Within DFT-PBEsol, a NpSb₂(1 1 0) slab in Cmce (4.3 Å film) is found to have a surface energy σ of 0.73 J/m^2.
The (010) surface of CdZnS2 in Cm (9.8 Å film) was studied in DFT-HSE06, where its surface energy σ equals 0.41 J/m^2.
a MgYSc(1 0 0) slab in P4/nmm (6.7 Å film) was studied in DFT-r2SCAN, where its surface energy σ equals 1.09 J/m^2.
an AgCuAl(0 1 0) slab in P2₁/m (11.0 Å film) was studied in MACE-MPA-0 (machine-learned potential), where its surface energy σ equals 0.84 J/m^2.
The (001) surface of Au3Sn2Ge2 in C2/m (12.5 Å film) was studied in DFT-PBEsol, where its surface energy σ equals 0.75 J/m^2.
a TiAlN₂(112̄0) slab in R3̄m (7.2 Å film) was studied in MACE-MPA-0 (machine-learned potential), where its surface energy σ equals 2.29 J/m^2.
Within DFT-PBEsol, a V₃CoNi₂(1 0 1) slab in P4/mmm (9.8 Å film) is found to have a surface energy σ of 3.25 J/m^2.
a CsNa₂Bi(1 1 0) slab in Fm3̄m (8.6 Å film) was studied in DFT-PBEsol, where its surface energy σ equals 0.30 J/m^2.
Within optB88-vdW, a Hf₄NbZn₅(1 0 1) slab in P4/mmm (9.8 Å film) (remark: doubtful: it includes the strain energy of another functional's geometry) is found to have a surface energy σ of 1.91 J/m^2.
Within MACE-MPA-0 (machine-learned potential), the (11-20) surface of Co3Pt3Ni in R3m (4.0 Å film) is found to have a surface energy σ of 2.12 J/m^2.
a ZrTiPdIn(1 1 0) slab in P4mm (10.6 Å film) was studied in HSEsol (remark: doubtful: it includes the strain energy of another functional's geometry), where its surface energy σ equals 1.52 J/m^2.
Within MS0, a Ti₃In₃Al₂(101̄0) slab in P6̄2m (19.2 Å film) (remark: doubtful: it includes the strain energy of another functional's geometry) is found to have a surface energy σ of 1.33 J/m^2.
Within DFT-PBEsol, a La₂Au(0 0 1) slab in Pnma (18.8 Å film) is found to have a surface energy σ of 0.89 J/m^2.
a GeTe₂(1 1 0) slab in I4̄2d (16.4 Å film) was studied in DFT-PBEsol, where its surface energy σ equals 0.37 J/m^2.
Within DFT-PBEsol, a Sr₄Au₂N(1 0 0) slab in I4/mmm (12.6 Å film) is found to have a surface energy σ of 0.49 J/m^2.
Within EAM (force field), a W₇Co₆(101̄1) slab in R3̄m (8.1 Å film) is found to have a surface energy σ of 2.60 J/m^2.
Within DFT-HSE06, an In₂ZrCl₆(0 0 1) slab in C2/m (11.5 Å film) (remark: doubtful: it includes the strain energy of another functional's geometry) is found to have a surface energy σ of -0.01 J/m^2.
Within DFT-PBEsol, the (100) surface of Zr5NO2 in C2/c (10.1 Å film) is found to have a surface energy σ of 2.27 J/m^2.
Within rev-vdW-DF2, the (10-11) surface of TiAg2 in P6/mmm (8.9 Å film) (remark: doubtful: it includes the strain energy of another functional's geometry) is found to have a surface energy σ of 1.44 J/m^2.
a TiMo₂Ga₂(1 0 0) slab in P4/mbm (10.0 Å film) was studied in DFT-HSE06 (remark: doubtful: it includes the strain energy of another functional's geometry), where its surface energy σ equals 2.92 J/m^2.
a V₃Mn₂Fe(1 0 1) slab in P4/mmm (10.8 Å film) was studied in PET-OMat-S (machine-learned potential), where its surface energy σ equals 3.09 J/m^2.
a Rb₂Pt₃S₄(1 1 0) slab in Fmmm (5.5 Å film) was studied in DFT-HSE06 (remark: doubtful: it includes the strain energy of another functional's geometry), where its surface energy σ equals 0.79 J/m^2.
Within DFT-r2SCAN, a Ta₂MoN₃(1 1 0) slab in Pmc2₁ (8.2 Å film) is found to have a surface energy σ of 2.33 J/m^2.
Within PET-OMat-S+D3(BJ) (machine-learned potential), an ordered Li₂S₀.₅Se₀.₅(1 0 1) slab in P4/mmm (10.0 Å film) is found to have a surface energy σ of 0.59 J/m^2.